With optB88-vdW//r2SCAN+rVV10, we obtain for the reaction Hf(NMe2)4 → C8H23HfN4* + H* (by C-H scission; Hf(NMe2)4 = tetrakis(dimethylamido)hafnium) on bare Pt(111) slab (1.07 nm² of surface per supercell) (remark: not checked against measurements; its electronic state is in doubt) an energy change of reaction from isolated reactants to adsorbed products of -3.35 eV. With r2SCAN+rVV10//rev-vdW-DF2, we obtain for Cu(111): cyclo[CH2CH2CH2CH2CH2CH2CH2CH2]* → cyclo[CH2CH2CH2CH2CH2CH2CH2CH]* + H* (remark: not checked against measurements) a reaction energy relative to isolated adsorbed species, without coadsorbate interactions of 0.87 eV. With r2SCAN + SOC, we obtain for Pd5AgP (P4/mmm) (remark: not checked against measurements) a Sharvin conductance per unit area through the (001) plane of 0.571 ×10¹⁵ S/m², a Sharvin conductance per unit area through the (100) plane of 0.546 ×10¹⁵ S/m², a Sharvin conductance per unit area through the (110) plane of 0.581 ×10¹⁵ S/m², a Sharvin conductance per unit area through the (101) plane of 0.564 ×10¹⁵ S/m², a Sharvin conductance per unit area through the (111) plane of 0.574 ×10¹⁵ S/m² and an average Sharvin conductance per unit area over all plane orientations of 0.567 ×10¹⁵ S/m². Calculations on an N atom (bonded to H and 2 C; donating an H bond to O) of intact adsorbed imidazole on amorphous HfO2 with 6.7 OH per nm² (coverage 0.84 per nm²) with r2SCAN ΔSCF on r2SCAN+rVV10 geometries (remark: not checked against measurements; one small patch, and a learned potential made the glass) yield a core-level N 1s binding-energy shift (relative to N bonded to H and 2 C in gaseous imidazole) of -0.88 eV, an initial-state part of the N 1s shift (relative to N bonded to H and 2 C in gaseous imidazole) of 0.49 eV and a final-state (screening) part of the N 1s shift (relative to N bonded to H and 2 C in gaseous imidazole) of -1.37 eV. Calculations on Heusler Ni2HfAl with PBEsol + Boltzmann transport with electron-phonon scattering (remark: the same calculation in r2SCAN missed its lab check on Hall coefficients for a constant mean free path; may not be converged) yield a low-field ordinary Hall constant at 295 K (positive if hole-like) of -0.138 ×10⁻¹⁰ m³/C and a μ_Hall (T = 295 K, e-ph scattering only) of 0.39 cm²/Vs. Calculations on NH3 adsorbed on the Ru (10-11) facet with detailed balance with unit sticking on rev-vdW-DF2 (remark: this method missed its lab check on binding energies) yield a log10 of the desorption rate constant in s⁻¹ at 200 °C of 3.1, a log10 of the desorption rate constant in s⁻¹ at 300 °C of 5.1 and a log10 of the desorption rate constant in s⁻¹ at 400 °C of 6.5. Calculations on Co in an interstitial position in VN (P-6m2, No. 187) with DFT (r2SCAN) (remark: not checked against measurements) yield a heat of solution of Co from bulk cobalt of 7.44 eV. With B2GP-PLYP-D3(BJ)//ωB97X-D3(BJ), we obtain for electron-impact cracking of TaO2H gas to TaO2⁺ + H + 2e⁻ (remark: not checked against measurements) a thermochemical threshold E_th(0 K) of 11.49 eV. Calculations on SiHCl on the Si-terminated C49-TiSi2(021) surface (a < c < b) with r2SCAN+rVV10//rev-vdW-DF2 (remark: the same calculation in rev-vdW-DF2 missed its lab check) yield a formation energy (gas-phase references: SiH4, HCl, H2) of -1.60 eV. With DFT (r2SCAN), we obtain for an O atom (bonded to 2 In and 1 Zn; 2.96 Å from the defect) at an O vacancy (charge +2; the missing O was bonded to 1 In and 2 Ga; nearest metals Ga at 2.4 Å, Zn at 2.7 Å, Ga at 2.7 Å, In at 2.8 Å and Zn at 2.8 Å) in InGaZnO4 (amorphous, quench rate = 3 K/ps) (remark: such values missed their lab check; a learned potential made the glass) a ¹⁷O QCC (C_Q) of 5.89 MHz and an EFG asymmetry parameter η of 0.36. With LAK on r2SCAN geometries, we obtain for an In atom (bonded to 5 O; 2.77 Å from the defect) at an O vacancy (charge +2; the missing O was bonded to 3 In and 1 Zn; nearest metals Zn at 2.1 Å, In at 2.4 Å, In at 2.7 Å, In at 2.8 Å and Ga at 3.2 Å) in amorphous InGaZnO_x (In/Ga/Zn molar ratio 4/1/1) (remark: such values missed their lab check, which had only other elements; a learned potential made the glass; includes a lasting rearrangement of the glass) a ¹¹⁵In quadrupole coupling C_Q (eQV_zz/h) of 243 MHz. With transition-state theory on rev-vdW-DF2//r2SCAN+rVV10, we obtain for the reaction triazole → C2H2N3* + H* (by N-H scission, with the H going to the surface's N; triazole = 1,2,4-triazole) on pristine TiN(100) (lateral cell area 1.16 nm², under 10 Pa of gas) (remark: this method missed its lab check on sticking probabilities; the product can fall back, so it assumes a further step that takes 1 s) a log10(r_net / s⁻¹) per site at 150 °C, competing reactions neglected of 0.1, a log10(r_net / s⁻¹) per site at 250 °C, competing reactions neglected of -2.4, a log10(r_net / s⁻¹) per site at 350 °C, competing reactions neglected of -4.1 and a log10(r_net / s⁻¹) per site at 450 °C, competing reactions neglected of -5.3.